Computed values

crystal	symmetry	measured	method	result
tetragonal Sr4Mn3O8Cl2	I4/mmm, no. 139	-	r²SCAN	density 4.95 g/cm³; energy above the lowest-energy combination of other phases -1 meV atom⁻¹; crystal binding energy relative to isolated atoms 5.16 eV atom⁻¹
Rb3NpO5	P4/mmm	-	r²SCAN	density 5.23 g/cm³; crystal binding energy relative to isolated atoms 4.65 eV atom⁻¹
hexagonal Co3In2Sn	P6/mmm, no. 191	-	GGA-PBEsol	density 8.76 g/cm³; DOS at EF 1.75 per eV per atom
orthorhombic scandium dihydride	Cmce, no. 64	ScH2 (Fm-3m): density 2.851 g/cm³ (X-ray)	GGA-PBE	density 2.91 g/cm³; crystal binding energy relative to isolated atoms 3.39 eV atom⁻¹; DOS at EF 0.37 per eV per atom
monoclinic LiCr2O4	C2/m, no. 12	-	r²SCAN	density 4.20 g/cm³; crystal binding energy relative to isolated atoms 5.14 eV atom⁻¹; DOS at EF 0.097 per eV per atom
SrHf2O4F2	P21/c	-	r2SCAN+rVV10	density 8.00 g/cm³; energy above the lowest-energy combination of other phases 64 meV atom⁻¹; crystal binding energy relative to isolated atoms 7.10 eV atom⁻¹
tetragonal NbHg	P4/nmm, no. 129	-	r²SCAN	density 12.54 g/cm³; energy above the lowest-energy combination of other phases 162 meV atom⁻¹; crystal binding energy relative to isolated atoms 3.28 eV atom⁻¹; DOS at EF 0.54 per eV per atom
BaTiO3	I-43m	BaTiO3 (tetragonal, P4mm): density 6.02 g/cm³ (calculated from crystal structure)	r²SCAN	density 5.97 g/cm³; energy above the lowest-energy combination of other phases -37 meV atom⁻¹; crystal binding energy relative to isolated atoms 6.45 eV atom⁻¹
cubic VRe3	Pm-3n, no. 223	-	r²SCAN	density 17.46 g/cm³; energy above the lowest-energy combination of other phases 190 meV atom⁻¹; crystal binding energy relative to isolated atoms 6.85 eV atom⁻¹; DOS at EF 0.99 per eV per atom
gamma-lithium iron(III) oxide	I41/amd, no. 141	LiFeO2 (cubic, Fm-3m): density 4.368 g/cm³ (single crystal)	r²SCAN	density 4.43 g/cm³; crystal binding energy relative to isolated atoms 4.89 eV atom⁻¹
tausonite (strontium titanate)	-	density 5.1 g/cm³ (cubic, 298 K)	r2SCAN+U	density 5.09 g/cm³; energy above the lowest-energy combination of other phases -47 meV atom⁻¹
rhombohedral Rb3CuC4	R-3m, no. 166	-	r²SCAN	density 2.85 g/cm³; energy above the lowest-energy combination of other phases 254 meV atom⁻¹; crystal binding energy relative to isolated atoms 4.35 eV atom⁻¹
orthorhombic K5Cu2Cl8	Immm, no. 71	-	r2SCAN+rVV10	density 2.26 g/cm³; crystal binding energy relative to isolated atoms 3.27 eV atom⁻¹
KNaPd2S4	C2/m	-	r2SCAN+rVV10	density 4.04 g/cm³; crystal binding energy relative to isolated atoms 3.67 eV atom⁻¹
hexagonal TaV2H2	P-6m2, no. 187	-	r²SCAN	density 9.47 g/cm³; energy above the lowest-energy combination of other phases 70 meV atom⁻¹; crystal binding energy relative to isolated atoms 4.54 eV atom⁻¹; DOS at EF 0.55 per eV per atom
PdTiS2	R-3m	-	r²SCAN	density 4.95 g/cm³; energy above the lowest-energy combination of other phases 94 meV atom⁻¹; crystal binding energy relative to isolated atoms 4.73 eV atom⁻¹; DOS at EF 0.49 per eV per atom